Computed values

Formula & Symmetry & Functional & Distance to the next valence band [eV] \\
\hline
K$_2$NaErBr$_6$ & P2$_1$/c & r2SCAN+rVV10 & 0.00 \\
Sr$_3$GeN$_3$ & R$\bar{3}$ & DFT (r2SCAN) & 0.89 \\
Na6CdF8 & Fm-3m & DFT (r2SCAN) & 0.00 \\
BiAuF$_8$ & P2$_1$/m & r2SCAN+rVV10 & 0.16 \\
(H$_3$O)C$_2$O$_2$Cl$_2$F·5H$_2$O & P$\bar{1}$ & r2SCAN+rVV10 & 0.00 \\
Rb$_3$PdH$_5$ & P4/mbm & DFT (r2SCAN) & 0.44 \\
CH$_4$O$_2$N$_2$ & P2$_1$2$_1$2$_1$ & r2SCAN+rVV10 & 0.00 \\
RaSrPb2O6 & Pmc21 & DFT (r2SCAN) & 0.00 \\